Calculations on L12 VCo3 (+1% biaxial strain in the (111) plane) with SOGGA yield an electronic DOS in a window of about ±0.2 eV centered on the Fermi energy of 0.889 states/eV per atom, an average vF of 2.707 10⁵ m/s, a strain energy Es of 4.093 meV per atom and a mean in-plane normal stress in the tension-positive convention of 6.244 GPa.

Calculations on Co4PdPt3 (space group P-6m2) with rSCAN yield an electronic DOS in a window of about ±0.2 eV centered on the Fermi energy of 0.862 states/eV per atom, a degree of spin polarisation around EF of -64.55 % and a highest spin moment of any atom of 2.084 μ_B.

With r2SCAN, we obtain for ordered Co3Al0.5Ga0.5 (space group P4/mmm, tetragonal) an electronic DOS in a window of about ±0.2 eV centered on the Fermi energy of 0.611 states/eV per atom, a degree of spin polarisation around EF of -47.10 % and a highest spin moment of any atom of 1.773 μ_B.

With r2SCAN+SOC, we obtain for Ag (space group R-3m) an electronic DOS in a window of about ±0.2 eV centered on the Fermi energy of 0.264 states/eV per atom and an average vF of 14.10 10⁵ m/s.

Calculations on mercurous iodide (HgI) (space group Pm-3m, cubic) (at 0.5 GPa) with mTASK yield an electronic DOS in a window of about ±0.2 eV centered on the Fermi energy of 0.299 states/eV per atom and an average vF of 9.252 10⁵ m/s.

With r2SCAN, we obtain for Ba3Au4In2 (space group C2/m, monoclinic) (-0.8% uniaxial strain along [010]) an electronic DOS in a window of about ±0.2 eV centered on the Fermi energy of 0.608 states/eV per atom, a strain energy Es of 0.166 meV per atom and an axial stress under uniaxial loading (tensile positive) of -0.205 GPa.

Calculations on In2AgAu3Sn3 (space group P3m1) with r2SCAN (remark: doubtful) yield an electronic DOS in a window of about ±0.2 eV centered on the Fermi energy of 0.285 states/eV per atom.

With MS-B86bl, we obtain for hexagonal uranium disilicide an electronic DOS in a window of about ±0.2 eV centered on the Fermi energy of 1.643 states/eV per atom, an average vF of 1.897 10⁵ m/s, a degree of spin polarisation around EF of 46.85 % and a highest spin moment of any atom of 1.578 μ_B.

With WC, we obtain for Lu2AsTe (space group P63/mmc, hexagonal) an electronic DOS in a window of about ±0.2 eV centered on the Fermi energy of 0.415 states/eV per atom.

With SCAN+rVV10, we obtain for MgTiAg4 (space group Cmmm) (+1.5% uniaxial strain along [100]) an electronic DOS in a window of about ±0.2 eV centered on the Fermi energy of 0.436 states/eV per atom.

Calculations on MgZrCd (space group P4/nmm, tetragonal) with HSE06 yield an electronic DOS in a window of about ±0.2 eV centered on the Fermi energy of 0.487 states/eV per atom, a shear modulus (VRH average) of 33.13 GPa, a Young's modulus (Voigt–Reuss–Hill average) of 84.55 GPa, a C11 of 101.2 GPa, a C12 of 45.62 GPa and a C13 of 50.99 GPa.

Calculations on TaAuCu (space group P4/nmm, tetragonal) with TM yield an electronic DOS in a window of about ±0.2 eV centered on the Fermi energy of 0.396 states/eV per atom.

Calculations on LiNi3C (space group Pm-3m, cubic) with PBEsol+SOC yield an electronic DOS in a window of about ±0.2 eV centered on the Fermi energy of 0.897 states/eV per atom, a highest spin moment of any atom of 0.155 μ_B and a largest single-atom μ_orb (magnitude) of 0.008 μ_B.

With BEEF-vdW, we obtain for Ni3Co2 (space group Cmmm) (on the lattice of Rh3Co2) an electronic DOS in a window of about ±0.2 eV centered on the Fermi energy of 1.464 states/eV per atom, a degree of spin polarisation around EF of -77.78 % and a highest spin moment of any atom of 1.878 μ_B.

With SCAN, we obtain for TiNiGa (space group P-62m, hexagonal) an electronic DOS in a window of about ±0.2 eV centered on the Fermi energy of 0.531 states/eV per atom.

With OFR2, we obtain for RuNi4Al5 (space group P4/mmm, tetragonal) (+0.75% uniaxial strain along [001]) an electronic DOS in a window of about ±0.2 eV centered on the Fermi energy of 0.458 states/eV per atom.